First-principles data

Compound & Symmetry & System & Theory & Lattice contribution to the thermal conductivity along a within one grain of size 100 nm [W m⁻¹ K⁻¹] & κL ∥ b (within one 100 nm grain) [W m⁻¹ K⁻¹] & Lattice thermal conductivity along the c axis within a single 100 nm grain [W m⁻¹ K⁻¹] \\
\hline
Li₃LaBi₂ & No. 164 & at 300 K & r2SCAN & 2.8 & 2.8 & 1.9 \\